Simulation summary

* ordered Hf0.75Ti0.25N in R-3m, rhombohedral: DFT-r2SCAN density 11.95 g cm⁻³, energy relative to the most stable decomposition products 43 meV/atom, cohesive energy of the solid 7.25 eV/atom, DOS at E_F 0.32 per eV per atom
* Co2Lu3Si3 in Cmcm, orthorhombic: DFT-r2SCAN density 8.92 g cm⁻³, energy relative to the most stable decomposition products -7 meV/atom, cohesive energy of the solid 5.32 eV/atom, DOS at E_F 0.34 per eV per atom
* Ca2(O2)F2 in P-3m1: r2SCAN+rVV10 density 3.08 g cm⁻³, energy relative to the most stable decomposition products 100 meV/atom, cohesive energy of the solid 5.13 eV/atom
* BeTe in F-43m: DFT-r2SCAN density 5.01 g cm⁻³, energy relative to the most stable decomposition products -465 meV/atom, cohesive energy of the solid 3.50 eV/atom [experiment: density 5.09 g/cm³ (zincblende, calculated density), cohesive energy 661 kJ/mol (heats of formation)]
* ordered AgGaSe1.5S0.5 in C2, monoclinic: DFT-r2SCAN density 5.42 g cm⁻³, energy relative to the most stable decomposition products 2 meV/atom, cohesive energy of the solid 3.31 eV/atom
* ordered Hg0.6Cd0.4 in Fdd2, orthorhombic: r2SCAN+rVV10 density 11.46 g cm⁻³, energy relative to the most stable decomposition products 22 meV/atom, cohesive energy of the solid 0.96 eV/atom, DOS at E_F 0.32 per eV per atom
* NpSn3 in Pm-3m: DFT-r2SCAN density 9.60 g cm⁻³, energy relative to the most stable decomposition products 3 meV/atom, cohesive energy of the solid 3.88 eV/atom, DOS at E_F 0.60 per eV per atom
* SnInBa in P63/mmc, hexagonal: DFT-r2SCAN density 5.86 g cm⁻³, energy relative to the most stable decomposition products -26 meV/atom, cohesive energy of the solid 3.25 eV/atom, DOS at E_F 0.21 per eV per atom
* CoSb16Si15Te48 in R3, rhombohedral: r2SCAN+rVV10 density 5.54 g cm⁻³, energy relative to the most stable decomposition products 14 meV/atom, cohesive energy of the solid 3.15 eV/atom, DOS at E_F 0.13 per eV per atom
* ordered Cd0.2Zn0.8Te0.8S0.2 in I-4, tetragonal: DFT-r2SCAN density 5.51 g cm⁻³, energy relative to the most stable decomposition products 37 meV/atom, cohesive energy of the solid 2.51 eV/atom
* InNiHo2 in Cmcm, orthorhombic: DFT-r2SCAN density 9.05 g cm⁻³, energy relative to the most stable decomposition products 45 meV/atom, DOS at E_F 0.55 per eV per atom
* Mo2Mg4O9 in C2/c, monoclinic: DFT-r2SCAN density 4.52 g cm⁻³, energy relative to the most stable decomposition products 77 meV/atom, cohesive energy of the solid 5.46 eV/atom
* HfTi2O6 in Pbcn: r2SCAN+rVV10 density 6.59 g cm⁻³, energy relative to the most stable decomposition products 1 meV/atom, cohesive energy of the solid 7.27 eV/atom
* Lu2Au2Sn in P4/mbm: DFT-r2SCAN density 12.91 g cm⁻³, energy relative to the most stable decomposition products 43 meV/atom, cohesive energy of the solid 4.61 eV/atom, DOS at E_F 0.29 per eV per atom
* TlCsF4 in Pbcm, orthorhombic: DFT-r2SCAN density 5.78 g cm⁻³, energy relative to the most stable decomposition products -4 meV/atom, cohesive energy of the solid 3.46 eV/atom [experiment: TlCsF4 (Pca21): density 5.86 g/cm³ (X-ray)]
* Sn2NaSe3 in C2/m, monoclinic: r2SCAN+rVV10 density 5.46 g cm⁻³, energy relative to the most stable decomposition products 30 meV/atom, cohesive energy of the solid 3.38 eV/atom, DOS at E_F 0.25 per eV per atom
* AlLiF4 in P21/c, monoclinic: r2SCAN+rVV10 density 3.20 g cm⁻³, energy relative to the most stable decomposition products 6 meV/atom, cohesive energy of the solid 5.15 eV/atom
* Ti2Ba3O7 in I4/mmm, tetragonal: r2SCAN+rVV10 density 6.08 g cm⁻³, energy relative to the most stable decomposition products -1 meV/atom, cohesive energy of the solid 6.45 eV/atom
* Sn2Lu2O7 in Fd-3m, cubic: DFT-r2SCAN density 8.50 g cm⁻³, energy relative to the most stable decomposition products -18 meV/atom, cohesive energy of the solid 5.98 eV/atom
* RhAs2 in P21/c, monoclinic: r2SCAN+rVV10 density 8.09 g cm⁻³, energy relative to the most stable decomposition products -71 meV/atom, cohesive energy of the solid 4.56 eV/atom [experiment: density 8.127 g/cm³ (arsenopyrite, 298 K)]
* Sr2Si5N8 in Pmn21, orthorhombic: DFT-r2SCAN density 3.90 g cm⁻³, energy relative to the most stable decomposition products -48 meV/atom, cohesive energy of the solid 5.74 eV/atom
* RbUO3Br in P21/m: r2SCAN+rVV10 density 5.78 g cm⁻³, energy relative to the most stable decomposition products -21 meV/atom, cohesive energy of the solid 5.65 eV/atom
* ScY2N3 in P-3m1, trigonal: DFT-r2SCAN density 5.41 g cm⁻³, energy relative to the most stable decomposition products 51 meV/atom, cohesive energy of the solid 6.42 eV/atom
* FeN in F-43m, cubic: DFT-r2SCAN density 5.30 g cm⁻³, energy relative to the most stable decomposition products -106 meV/atom, cohesive energy of the solid 4.88 eV/atom
* ordered Mg0.0625Zn0.9375GeP2 in I-4, tetragonal: DFT-r2SCAN density 4.09 g cm⁻³, energy relative to the most stable decomposition products 2 meV/atom, cohesive energy of the solid 3.33 eV/atom
* CaMg3Si4O12 in C2: DFT-r2SCAN density 3.20 g cm⁻³, energy relative to the most stable decomposition products 16 meV/atom, cohesive energy of the solid 6.11 eV/atom
* Ni16Ti7RuO32 in P-43m: DFT-HSE06 density 5.41 g cm⁻³, energy relative to the most stable decomposition products 28 meV/atom
* Ba2PtCu in P63/mmc: vdW-DF-cx density 6.38 g cm⁻³, energy relative to the most stable decomposition products 34 meV/atom, DOS at E_F 1.11 per eV per atom
* SrAu3 in Pnma: r2SCAN+rVV10 density 12.52 g cm⁻³, energy relative to the most stable decomposition products 31 meV/atom, cohesive energy of the solid 3.92 eV/atom, DOS at E_F 0.26 per eV per atom
* PtLaSbO6 in P312, trigonal: DFT-r2SCAN density 7.30 g cm⁻³, energy relative to the most stable decomposition products -30 meV/atom, cohesive energy of the solid 5.20 eV/atom
* TiFe3Bi3BaO12 in P1, triclinic: DFT-r2SCAN density 7.16 g cm⁻³, cohesive energy of the solid 5.03 eV/atom
* Ni6VGe in P4/mmm, tetragonal: DFT-r2SCAN density 9.02 g cm⁻³, energy relative to the most stable decomposition products 12 meV/atom, cohesive energy of the solid 4.78 eV/atom, DOS at E_F 0.65 per eV per atom